First-principles data

1. tetragonal perovskite CaMnO₃: r²SCAN+U electron mass (in the ab plane) 0.70 m_e, electron mass (along c) 0.57 m_e
2. Cs3KCd2Sn2 (Pm): r2SCAN electron mass (along b) 0.51 m_e, electron mass (at 11° from [10−1]) 0.73 m_e, electron mass (at 7° from [101]) 2.0 m_e
3. Y10Ta4O25 (Pm): r2SCAN electron mass (along b) 0.65 m_e, electron mass (along a) 1.9 m_e, electron mass (normal to the ab plane) 39 m_e
4. RaSrMgP₂ (Cmc2₁, No. 36): r²SCAN+rVV10 electron mass (along a) 0.21 m_e, electron mass (along c) 0.67 m_e, electron mass (along b) 0.86 m_e
5. GaGeMoO6 (P42nm): r²SCAN+U electron mass (in the ab plane) 1.9 m_e, electron mass (along c) 12 m_e
6. wurtz-stannite Cu₂MnSiS₄: r2SCAN electron mass (along a) 2.4 m_e, electron mass (along c) 2.6 m_e, electron mass (along b) 21 m_e
7. Na₆MnF₁₂ (P1̄, No. 2): r²SCAN+U electron mass (at 23° from the normal to the ac plane) 24 m_e, electron mass (at 7° from [10−1]) 41 m_e
8. TlAc(SeO₃)₂ (R3̄, No. 148): r2SCAN electron mass (in the ab plane) 0.90 m_e, electron mass (along c) 1.8 m_e
9. K₂PaNpN₄ (P2/m, No. 10): r2SCAN electron mass (along b) 2.4 m_e, electron mass (at 16° from a) 2.5 m_e, electron mass (at 16° from the normal to the ab plane) 12 m_e
10. C₄H₈Cl₃GaO (P2₁/m, No. 11): r²SCAN+rVV10 electron mass (along b) 0.90 m_e, electron mass (at 10° from the normal to the bc plane) 1.3 m_e, electron mass (at 10° from c) 2.0 m_e
11. AgMg2InS4 (Cm): r2SCAN electron mass (along b) 0.20 m_e, electron mass (at 4° from c) 0.25 m_e, electron mass (at 4° from the normal to the bc plane) 0.31 m_e
12. C₈H₁₀F₃N₃O₃ (P1̄, No. 2): r²SCAN+rVV10 electron mass (at 5° from a) 3.3 m_e, electron mass (at 9° from b) 8.6 m_e, electron mass (at 8° from the normal to the ab plane) 48 m_e
13. KCd₄AsP₂ (R3̄m, No. 166): r²SCAN+rVV10 electron mass (in the ab plane) 0.043 m_e, electron mass (along c) 0.23 m_e
14. BaYbSi₄N₇ (P6₃mc, No. 186): r2SCAN electron mass (in the ab plane) 6.9 m_e, electron mass (along c) 27 m_e
15. Rb₂BaUTe₄ (P2/m, No. 10): r²SCAN+rVV10 electron mass (along b) 2.1 m_e, electron mass (at 5° from c) 22 m_e
16. HfZrSi2O8 (I-4m2): r2SCAN electron mass (in the ab plane) 1.7 m_e
17. Rb2K2OCl2 (I4/mmm): r²SCAN+rVV10 electron mass (in the ab plane) 0.45 m_e, electron mass (along c) 0.52 m_e
18. PdP2 (C2/c): r2SCAN electron mass (at 9° from a) 0.10 m_e, electron mass (at 9° from the normal to the ab plane) 0.29 m_e, electron mass (along b) 1.5 m_e
19. K₂CeInCl₈ (P2/m, No. 10): r²SCAN+U electron mass (along b) 9.7 m_e
20. Ca₃Fe₃SbSi₂O₁₄ (P321, No. 150): r²SCAN+U electron mass (along c) 2.1 m_e
21. Li₂Ba₆Pb₃(P₄O₁₃)₂(P₂O₇)₂ (P1̄, No. 2): r2SCAN electron mass (at 14° from [110]) 1.1 m_e, electron mass (at 17° from [1−10]) 1.4 m_e, electron mass (normal to the ab plane) 26 m_e
22. Na₂InPuF₈ (Pmmm, No. 47): r2SCAN electron mass (along a) 5.4 m_e, electron mass (along b) 9.5 m_e
23. La₆CrGe₂S₁₄ (P1, No. 1): r2SCAN electron mass (at 16° from b) 2.0 m_e, electron mass (at 16° from a) 2.4 m_e, electron mass (normal to the ab plane) 9.6 m_e
24. MnSnF₄ (C2, No. 5): r²SCAN+U+rVV10 electron mass (along b) 0.77 m_e, electron mass (at 2° from c) 1.1 m_e, electron mass (at 2° from the normal to the bc plane) 4.8 m_e
25. TlInF2 (P4mm): r²SCAN+rVV10 electron mass (in the ab plane) 0.23 m_e, electron mass (along c) 0.61 m_e
26. C₁₇H₁₈O (P1̄, No. 2): r²SCAN+rVV10 electron mass (at 5° from [01−1]) 3.6 m_e, electron mass (at 13° from the normal to the bc plane) 9.0 m_e, electron mass (at 14° from [1−1−1]) 16 m_e
27. Na₂CuCl₄ (C2/m, No. 12): r2SCAN electron mass (along b) 12 m_e, electron mass (normal to the bc plane) 22 m_e
28. TlSH (Cmcm, No. 63): r2SCAN electron mass (along a) 0.24 m_e, electron mass (along c) 0.27 m_e, electron mass (along b) 0.72 m_e
29. AcCrO₄F (C2/m, No. 12): r2SCAN electron mass (at 4° from [10−1]) 2.6 m_e, electron mass (along b) 2.8 m_e, electron mass (at 16° from [101]) 2.8 m_e
30. SrGaUO₅ (C2/c, No. 15): r²SCAN+U electron mass (along c) 1.4 m_e, electron mass (along b) 16 m_e, electron mass (normal to the bc plane) 37 m_e
31. Cs₂SbHCl₆ (Cm, No. 8): r²SCAN+rVV10 electron mass (along c) 0.35 m_e, electron mass (along b) 3.4 m_e, electron mass (normal to the bc plane) 3.5 m_e
32. SrZrWO6 (P-31c): r2SCAN electron mass (in the ab plane) 3.3 m_e, electron mass (along c) 3.4 m_e